Relaxed structures from a DFT study of the reaction GeCl4(g) + H* → GeCl3* + HCl(g) (exchange with a surface group; the two bonds swap partners) at a surface Ge atom on H-covered Ge(110)

They can include metastable forms and reference structures, such as a clean host or a free molecule. Learned potentials proposed many of the starting structures, and made any amorphous part.

A slab (Cl4Ge61H24), relaxed in r2SCAN+rVV10 with the first 24 atoms held:
89
Lattice="12.0007 0 0 0 11.3144 0 0 0 27.5" pbc="T T F"
H 0 0.889 6
H 4 0.889 6
H 8.001 0.889 6
H 2 3.354 6
H 6 3.354 6
H 10.001 3.354 6
H 0 6.546 6
H 4 6.546 6
H 8.001 6.546 6
H 2 9.011 6
H 6 9.011 6
H 10.001 9.011 6
Ge 0 0 7.257
Ge 4 0 7.257
Ge 8.001 0 7.257
Ge 2 4.243 7.257
Ge 6 4.243 7.257
Ge 10.001 4.243 7.257
Ge 0 5.657 7.257
Ge 4 5.657 7.257
Ge 8.001 5.657 7.257
Ge 2 9.9 7.257
Ge 6 9.9 7.257
Ge 10.001 9.9 7.257
Ge -0.001 1.415 9.237
Ge 4 1.415 9.237
Ge 8 1.415 9.237
Ge 1.999 2.827 9.236
Ge 6 2.827 9.235
Ge 10 2.827 9.237
Ge -0.001 7.073 9.236
Ge 4 7.074 9.234
Ge 8 7.073 9.236
Ge 2 8.486 9.237
Ge 6 8.486 9.237
Ge 10 8.485 9.236
Ge 0 0.001 11.229
Ge 3.999 0.002 11.231
Ge 8 0 11.229
Ge 1.999 4.242 11.227
Ge 6 4.242 11.226
Ge 10 4.242 11.229
Ge -0.001 5.658 11.228
Ge 4 5.656 11.222
Ge 8 5.658 11.228
Ge 2 9.899 11.23
Ge 5.999 9.899 11.23
Ge 10 9.9 11.228
Ge 0 1.415 13.223
Ge 4 1.417 13.225
Ge 8 1.415 13.223
Ge 1.998 2.832 13.223
Ge 6.001 2.831 13.221
Ge 10 2.829 13.224
Ge -0.001 7.073 13.221
Ge 3.999 7.065 13.215
Ge 7.999 7.073 13.222
Ge 2.001 8.483 13.222
Ge 5.997 8.484 13.223
Ge 10 8.486 13.222
Ge 1.993 4.258 15.198
Ge 6.005 4.257 15.195
Ge 10 4.261 15.196
Ge 4 5.633 15.186
Ge 8.001 5.646 15.195
Ge 11.998 5.647 15.195
Ge 2.001 9.912 15.195
Ge 5.998 9.913 15.195
Ge 10 9.915 15.194
Ge 0.001 11.298 15.195
Ge 3.999 11.3 15.197
Ge 7.999 11.297 15.194
H 0.002 0.879 16.448
H 7.999 0.879 16.448
H 6.016 3.35 16.439
H 1.983 3.353 16.442
H 10 3.365 16.449
H 8.003 6.545 16.447
H 11.993 6.548 16.445
H 4.001 6.56 16.414
H 2.002 9.014 16.448
H 5.997 9.015 16.448
H 10 9.018 16.447
H 3.999 0.883 16.451
Cl 4.016 3.96 18.84
Cl 2.222 6.91 18.884
Cl 5.694 6.979 18.911
Ge 3.972 5.943 19.578
Cl 3.957 5.906 21.693

A slab (Cl3Ge61H23), relaxed in r2SCAN+rVV10 with the first 24 atoms held:
87
Lattice="12.0007 0 0 0 11.3144 0 0 0 27.5" pbc="T T F"
H 0 0.889 6
H 4 0.889 6
H 8.001 0.889 6
H 2 3.354 6
H 6 3.354 6
H 10.001 3.354 6
H 0 6.546 6
H 4 6.546 6
H 8.001 6.546 6
H 2 9.011 6
H 6 9.011 6
H 10.001 9.011 6
Ge 0 0 7.257
Ge 4 0 7.257
Ge 8.001 0 7.257
Ge 2 4.243 7.257
Ge 6 4.243 7.257
Ge 10.001 4.243 7.257
Ge 0 5.657 7.257
Ge 4 5.657 7.257
Ge 8.001 5.657 7.257
Ge 2 9.9 7.257
Ge 6 9.9 7.257
Ge 10.001 9.9 7.257
Ge 0.001 1.415 9.237
Ge 4 1.414 9.236
Ge 7.998 1.415 9.237
Ge 2.003 2.83 9.234
Ge 5.997 2.83 9.234
Ge 10 2.827 9.235
Ge 0 7.074 9.233
Ge 8 7.074 9.232
Ge 2.001 8.483 9.235
Ge 5.999 8.483 9.235
Ge 10 8.482 9.232
Ge 4 7.069 9.253
Ge 1.996 4.25 11.222
Ge 6.003 4.25 11.223
Ge 10 4.249 11.221
Ge 8.001 5.666 11.225
Ge 11.999 5.666 11.225
Ge 2.004 9.892 11.228
Ge 5.996 9.892 11.228
Ge 10 9.89 11.223
Ge 4 11.311 11.225
Ge 8.001 11.304 11.221
Ge 11.999 11.304 11.221
Ge 4 5.663 11.27
Ge 4 1.418 13.21
Ge 8.012 1.405 13.207
Ge 11.989 1.406 13.207
Ge 1.989 2.812 13.188
Ge 6.011 2.812 13.189
Ge 10 2.829 13.204
Ge 8.002 7.072 13.224
Ge 11.998 7.072 13.224
Ge 1.986 8.502 13.242
Ge 6.013 8.502 13.243
Ge 10 8.49 13.226
Ge 4 7.103 13.284
Ge 3.999 0.012 15.191
Ge 8.009 0.002 15.194
Ge 11.991 0.003 15.193
Ge 1.955 4.204 15.179
Ge 6.045 4.205 15.179
Ge 10.001 4.245 15.181
Ge 4 5.54 15.2
Ge 8.01 5.638 15.189
Ge 11.992 5.638 15.19
Ge 10 9.922 15.197
Ge 1.996 9.95 15.198
Ge 6.003 9.95 15.199
H 4 0.921 16.433
H 8.019 0.912 16.435
H 11.981 0.913 16.435
H 1.946 3.297 16.418
H 6.055 3.299 16.419
H 10.001 3.348 16.432
H 8.009 6.522 16.445
H 11.993 6.522 16.446
H 10.001 9.026 16.448
H 1.999 9.052 16.442
H 5.999 9.053 16.443
Ge 4.001 6.15 17.59
Cl 2.284 7.171 18.414
Cl 5.728 7.156 18.411
Cl 3.994 4.234 18.603

A slab (Cl4Ge61H24), relaxed in r2SCAN+rVV10 with the first 24 atoms held:
89
Lattice="12.0007 0 0 0 11.3144 0 0 0 27.5" pbc="T T F"
H 0 0.889 6
H 4 0.889 6
H 8.001 0.889 6
H 2 3.354 6
H 6 3.354 6
H 10.001 3.354 6
H 0 6.546 6
H 4 6.546 6
H 8.001 6.546 6
H 2 9.011 6
H 6 9.011 6
H 10.001 9.011 6
Ge 0 0 7.257
Ge 4 0 7.257
Ge 8.001 0 7.257
Ge 2 4.243 7.257
Ge 6 4.243 7.257
Ge 10.001 4.243 7.257
Ge 0 5.657 7.257
Ge 4 5.657 7.257
Ge 8.001 5.657 7.257
Ge 2 9.9 7.257
Ge 6 9.9 7.257
Ge 10.001 9.9 7.257
Ge 0 1.415 9.237
Ge 4 1.415 9.237
Ge 8.001 1.415 9.236
Ge 2 2.827 9.235
Ge 6.001 2.827 9.235
Ge 10.001 2.828 9.237
Ge 0 7.073 9.236
Ge 4 7.074 9.234
Ge 8 7.073 9.236
Ge 2 8.485 9.236
Ge 6.001 8.485 9.236
Ge 10.001 8.485 9.236
Ge 0 0.001 11.229
Ge 4 0.003 11.23
Ge 8 0 11.228
Ge 2 4.242 11.227
Ge 6.001 4.242 11.226
Ge 10 4.242 11.228
Ge 0 5.658 11.227
Ge 4 5.657 11.221
Ge 8 5.658 11.227
Ge 2.001 9.899 11.229
Ge 6 9.9 11.228
Ge 10.001 9.9 11.228
Ge 0 1.416 13.222
Ge 4 1.418 13.224
Ge 8 1.415 13.221
Ge 1.999 2.832 13.222
Ge 6.002 2.831 13.22
Ge 10 2.829 13.222
Ge 0 7.073 13.22
Ge 4.001 7.066 13.214
Ge 8 7.073 13.22
Ge 2.003 8.484 13.221
Ge 5.998 8.484 13.221
Ge 10.001 8.486 13.22
Ge 1.995 4.259 15.197
Ge 6.005 4.258 15.195
Ge 10.001 4.26 15.194
Ge 4.001 5.634 15.185
Ge 8.002 5.646 15.193
Ge 11.999 5.646 15.194
Ge 2.002 9.913 15.195
Ge 5.999 9.913 15.194
Ge 10.001 9.916 15.193
Ge 0.002 11.298 15.194
Ge 4 11.3 15.195
Ge 7.999 11.298 15.192
H 0.003 0.879 16.448
H 7.998 0.879 16.447
H 1.987 3.355 16.444
H 6.016 3.352 16.44
H 10.002 3.366 16.448
H 8.003 6.544 16.446
H 11.994 6.546 16.445
H 4.001 6.559 16.413
H 2.003 9.015 16.447
H 5.998 9.016 16.447
H 10 9.02 16.447
H 4.001 0.881 16.45
Cl 4.029 3.982 18.848
Cl 2.229 6.927 18.878
Cl 5.703 7.003 18.901
Ge 3.983 5.969 19.575
Cl 3.97 5.947 21.69

A slab (Cl3Ge61H23), relaxed in r2SCAN+rVV10 with the first 24 atoms held:
87
Lattice="12.0007 0 0 0 11.3144 0 0 0 27.5" pbc="T T F"
H 0 0.889 6
H 4 0.889 6
H 8.001 0.889 6
H 2 3.354 6
H 6 3.354 6
H 10.001 3.354 6
H 0 6.546 6
H 4 6.546 6
H 8.001 6.546 6
H 2 9.011 6
H 6 9.011 6
H 10.001 9.011 6
Ge 0 0 7.257
Ge 4 0 7.257
Ge 8.001 0 7.257
Ge 2 4.243 7.257
Ge 6 4.243 7.257
Ge 10.001 4.243 7.257
Ge 0 5.657 7.257
Ge 4 5.657 7.257
Ge 8.001 5.657 7.257
Ge 2 9.9 7.257
Ge 6 9.9 7.257
Ge 10.001 9.9 7.257
Ge 0.001 1.415 9.237
Ge 4 1.414 9.236
Ge 7.999 1.415 9.237
Ge 2.003 2.83 9.234
Ge 5.997 2.83 9.234
Ge 10 2.827 9.236
Ge 0 7.074 9.233
Ge 8 7.075 9.232
Ge 2.001 8.483 9.236
Ge 5.999 8.483 9.236
Ge 10 8.482 9.232
Ge 4 7.07 9.252
Ge 10 4.249 11.221
Ge 1.997 4.25 11.222
Ge 6.004 4.25 11.223
Ge 8.001 5.666 11.225
Ge 11.999 5.666 11.226
Ge 2.004 9.892 11.228
Ge 5.996 9.892 11.228
Ge 10 9.891 11.224
Ge 4 11.312 11.225
Ge 8.001 11.304 11.222
Ge 11.999 11.304 11.221
Ge 4 5.663 11.27
Ge 4 1.418 13.21
Ge 8.012 1.406 13.208
Ge 11.989 1.406 13.207
Ge 1.989 2.812 13.188
Ge 6.012 2.812 13.188
Ge 10.001 2.83 13.205
Ge 8.002 7.073 13.224
Ge 11.998 7.073 13.224
Ge 1.987 8.503 13.243
Ge 6.013 8.503 13.243
Ge 10.001 8.49 13.226
Ge 4 7.104 13.284
Ge 4 0.013 15.192
Ge 8.01 0.003 15.194
Ge 11.992 0.003 15.194
Ge 1.955 4.204 15.178
Ge 6.046 4.205 15.179
Ge 10.001 4.246 15.182
Ge 4 5.539 15.198
Ge 8.011 5.638 15.189
Ge 11.992 5.638 15.19
Ge 10.001 9.922 15.198
Ge 1.997 9.951 15.198
Ge 6.003 9.951 15.199
H 4 0.923 16.434
H 8.02 0.912 16.436
H 11.982 0.913 16.435
H 1.945 3.298 16.418
H 6.057 3.299 16.419
H 10.001 3.348 16.432
H 8.01 6.524 16.444
H 11.993 6.523 16.445
H 10.001 9.026 16.449
H 2 9.053 16.442
H 6 9.054 16.443
Ge 4.001 6.149 17.588
Cl 2.284 7.167 18.414
Cl 5.726 7.157 18.412
Cl 3.996 4.233 18.6
